At the PET-OMat-S (machine-learned potential) level, the neutral point defect V_Te (site 2 of 3) in Sr2GeTe4 (Ama2) (28-atom supercell, referenced to the pure elements) shows a formation energy of 1.32 eV.

At the PBEsol level, the neutral point defect V_Zn (site 2 of 5) in MgZn5O6 (Pm) (24-atom supercell, referenced to the pure elements) shows a formation energy of 5.56 eV.

According to HSE06, the neutral point defect V_Se in Na3NbSe4 (I-43m) (32-atom supercell, referenced to the pure elements) (remark: doubtful: it includes the strain energy of another functional's geometry) has a formation energy of 3.51 eV.

According to r2SCAN, the neutral point defect V_Bi (8-fold site) in HfZr2Ni4Bi4 (Fmm2) (33-atom supercell, referenced to the pure elements) has a formation energy of 4.63 eV.

At the r²SCAN+D3(BJ) level, the neutral point defect Li_i in CsNaPb2Br6 (R3) (30-atom supercell, referenced to the pure elements) (remark: doubtful: it includes the strain energy of another functional's geometry) shows a formation energy of -0.66 eV.

According to PBEsol, the neutral point defect O_i in Y2In3Al3N8 (P-4) (32-atom supercell, referenced to the pure elements) has a formation energy of -0.39 eV.

At the rVV10 level, a neutral S vacancy (site 1 of 8) in NbW2SnS8 (P3m1) (36-atom cell, from the pure elements) shows a formation energy of 3.71 eV.

At the HSE06 level, the neutral point defect V_As (site 1 of 4) in Ga2PAs (P1) (32-atom supercell, referenced to the pure elements) (remark: doubtful: it includes the strain energy of another functional's geometry) shows a formation energy of 3.90 eV.

At the r2SCAN level, the neutral point defect v_Pd (site 3 of 4) in VPd9Zn2 (P4/mmm) (48-atom supercell, referenced to the pure elements) shows a formation energy of 1.36 eV.

At the r²SCAN+SOC level, the neutral point defect H_i in La2Ir4ZnGe3 (P-4m2) (30-atom supercell, referenced to the pure elements) (remark: doubtful: it includes the strain energy of another functional's geometry) shows a formation energy of 0.10 eV.

According to HSE06, the neutral point defect V_O (site 2 of 6) in SrTaNO2 (Pm) (30-atom supercell, referenced to the pure elements) (remark: doubtful: it includes the strain energy of another functional's geometry) has a formation energy of 6.20 eV.

According to PBEsol, the neutral point defect Pd_Fe in Fe2Pd6Au (Fmmm) (27-atom supercell, referenced to the pure elements) has a formation energy of 0.02 eV.

According to HSE06, the neutral point defect In_i in RuIn2 (P4/mmm) (supercell of 24 atoms, under indium-rich conditions) (remark: doubtful: it includes the strain energy of another functional's geometry) has a formation energy of 1.84 eV.

According to optPBE-vdW, the neutral point defect Pt_i in Zr4IrPt (P4/mcc) (24-atom supercell, referenced to the pure elements) (remark: doubtful: it includes the strain energy of another functional's geometry) has a formation energy of 0.76 eV.

At the r2SCAN level, the neutral point defect V_Rh (next to 10 Mg) in Mg9LaRh3 (P-1) (26-atom supercell, referenced to the pure elements) shows a formation energy of 2.07 eV.

According to r2SCAN, a neutral La vacancy (14-fold site) in La5In2As (I4/mcm) (32-atom cell, from the pure elements) has a formation energy of 1.44 eV.

At the PBEsol level, the neutral point defect H_i in BaRh2B2 (I4/mmm) (25-atom supercell, referenced to the pure elements) shows a formation energy of -0.62 eV.

According to MACE-MPA-0 (machine-learned potential), the neutral point defect V_Zn (site 2 of 4) in CdZnTe2 (P1) (32-atom supercell, referenced to the pure elements) has a formation energy of 1.74 eV.

According to r²SCAN+rVV10, the neutral point defect V_Si (3-fold site) in ScCoTiSi2 (C2/m) (30-atom supercell, referenced to the pure elements) has a formation energy of 3.64 eV.

According to PET-OMat-S (machine-learned potential), the neutral point defect B_Ni in Y2IrNiB2N2 (P-4m2) (32-atom supercell, referenced to the pure elements) has a formation energy of 1.93 eV.

According to PBEsol, a neutral O vacancy (site 3 of 3) in MgY2HfO6 (P21/c) (40-atom cell, from the pure elements) has a formation energy of 6.75 eV.

According to r²SCAN+rVV10+SOC, the neutral point defect V_S in a sheet of Nb2CSSe (35-atom supercell, referenced to the pure elements) has a formation energy of 2.40 eV.

According to SCAN+rVV10, the neutral point defect Bi_i in Ca8AuBi5 (I-4) (28-atom supercell, referenced to the pure elements) (remark: doubtful: it includes the strain energy of another functional's geometry) has a formation energy of -0.28 eV.

At the HSE06 level, the neutral point defect V_Be in BeInAlSe4 (I-4) (56-atom supercell, referenced to the pure elements) (remark: doubtful: it includes the strain energy of another functional's geometry) shows a formation energy of 3.31 eV.